Computed values

K2Sb4O11 (C2/m) by r2SCANh → calculated band gap Eg 3.84 eV
AgSmSe2 (P-42_1m) by DFT-r2SCAN → atomic volume 25.8 Å3/atom
AlGeTe3 (P-31m) by derived from AMSET without the carriers' screening of phonons (r2SCAN's bands fitted to HSE06's, with spin-orbit coupling), and from the phonons' Boltzmann equation (r2SCAN+rVV10) → n-type zT_max at 600 K with κ_lat extrapolated from 300 K 0.784
Al2ZnGeN4 (I-42m) by derived from AMSET without the carriers' screening of phonons (r2SCAN's bands fitted to HSE06's, with spin-orbit coupling), and from the phonons' Boltzmann equation (r2SCAN) → n-type zT_max at 900 K with κ_lat extrapolated from 300 K 0.0216
RhAs2 (P21/c), temperature: 300 by Boltzmann equation in the hybrid HSE06 → average κL at 300 K (HSE06, BTE) 33.42 W m⁻¹ K⁻¹, lattice thermal conductivity along the least conductive direction at 300 K (BTE, HSE06) 28.96 W m⁻¹ K⁻¹, κph anisotropy ratio (max/min, 300 K, HSE06-BTE) 1.24, HSE06-BTE average phonon linewidth normalized by frequency at 300 K 0.20 %, κC/(κP + κC) at 300 K (phonon BTE, HSE06) 0.28 %
ZrSc2 (C2/m) by DFT-r2SCAN → G-modulus 42 GPa, modulus of elasticity 103 GPa
Ag7Te3S (R3m) by r2SCAN+rVV10 → calculated density 7.58 g/cc, E_hull (compound itself excluded from the hull) 52 meV atom⁻¹, cohesive energy 3.01 eV atom⁻¹, total density of states (TDOS) at EF 0.38 per eV per atom
TiScO (P4/nmm), gap: HSE06, wavelength: 365, period: 100, width: 30, height: 150 by PBEsol, with independent particles → film refractive index at 365 nm 2.27, Im(ñ) of the film at 365 nm 2.08
Al2Fe8Si (10-1) surface (C2/m) by DFT-r2SCAN → work function φ 4.20 eV
CuGaF6 (R-3) by r2SCAN+U → ΔHf -2.23 eV atom⁻¹
IrRh8 (211) surface (I4/mmm) by DFT-r2SCAN → work function φ 4.70 eV
InScN2 (Pna2_1) by DFT-HSE06 → calculated band gap Eg 3.06 eV
PbZrHf2 (Cmcm) by DFT-r2SCAN → ΔHf -0.12 eV atom⁻¹
Bi3Se4Br (C2/m) by r2SCAN+rVV10 → G-modulus 16 GPa, modulus of elasticity 42 GPa
BeHgTe2 (I-42d), temperature: 300 by Boltzmann equation in the hybrid HSE06 → average κL at 300 K (HSE06, BTE) 2.31 W m⁻¹ K⁻¹, lattice thermal conductivity along the least conductive direction at 300 K (BTE, HSE06) 2.17 W m⁻¹ K⁻¹, κph anisotropy ratio (max/min, 300 K, HSE06-BTE) 1.10, HSE06-BTE average phonon linewidth normalized by frequency at 300 K 1.90 %, κC/(κP + κC) at 300 K (phonon BTE, HSE06) 3.00 %
InAsSe (Pm) by r2SCAN+rVV10 → atomic volume 30.4 Å3/atom
La2MgNiO6 (R-3), temperature: 600, bands: hse06, doping: 19 by Boltzmann transport at a constant relaxation time (r2SCAN's bands fitted to HSE06's, with spin-orbit coupling) → thermoelectric power from the band structure alone for 10¹⁹ electrons/cm³ at 600 K -498 uV/K, m*_cond (10¹⁹ electrons/cm³, 600 K) 1.33 m0, Nv*K* for 10¹⁹ electrons/cm³ at T = 600 K 2.4, power factor S²σ at optimal electron doping at 600 K for a relaxation time of 10 fs 30.5 μW/(cm K²), n-type PF_max (best axis, 600 K, τ = 10 fs) 33.6 μW/(cm K²), n-type power factor anisotropy at 600 K (best-axis peak over worst-axis value at the same doping) 1.2
Mo5Nb7 (P4/mmm) by DFT-r2SCAN → calculated band gap Eg 0.00 eV
BiSc2Se (10-11) surface (P6_3/mmc) by DFT-r2SCAN → work function φ 4.07 eV
Co8TaZr3 (R3m) by DFT-r2SCAN → magnetic moment per atom 0.76 μB/atom
CoTm6Te2 (P-62m) by Meep, on r2SCAN → extinction ratio of the wire grid at 365 nm 23.8 dB, wire-grid polarizer transmittance at 365 nm 65 %
zinc hexafluorostannate (ZnSnF6) (R-3), (01-12) face by DFT-r2SCAN → surface energy σ 0.42 J m-2
GaDy3O6 (110) surface (Cmc2_1) by DFT-r2SCAN → surface energy σ 1.15 J m-2
Cr2GaC MAX phase (P63/mmc) by DFT-PBEsol (remark: the magnetic order is undecided) → highest magnetic moment on any atom 0.26 μB, magnetisation μ0M 0.00 T, absolute DOS spin polarization at EF 0.00 %, E(lowest non-FM order) − E(FM) -1 meV per magnetic atom
RbLaNb2O7 (Imma) by DD-RSH-CAM with spin-orbit coupling → calculated minimum direct energy gap less the fundamental gap with the dielectric-dependent range-separated hybrid DD-RSH-CAM 0.02 eV
RuFeHo (Imma) by DFT-r2SCAN → G-modulus 44 GPa, modulus of elasticity 119 GPa
C4N4Te (P2_12_12_1) by DFT-HSE06 → calculated direct gap Eg^dir 2.64 eV
Sr3ZnTa2O9 (P-3m1), gap: own by MPB, on r2SCAN → minimum wavelength for anomalous GVD in a waveguide 661 nm
Al2NiTi3N (Fd-3m) by DFT-r2SCAN → magnetic moment per atom 0.00 μB/atom
Pb5Pd3Nd2 (Cmc2_1) by r2SCAN, with independent particles → Im(ñ) of the film at 365 nm 2.77, film refractive index at 365 nm 2.03
neodymium dioxycarbonate (Nd2O2(CO3)) (Cmcm) by DFT-HSE06 → largest principal value of the lattice thermal conductivity tensor at 300 K (HSE06, phonon BTE) 3.63 W m⁻¹ K⁻¹
Be2Ge2Sb3P (C2) by r2SCAN+rVV10 → atomic volume 23.0 Å3/atom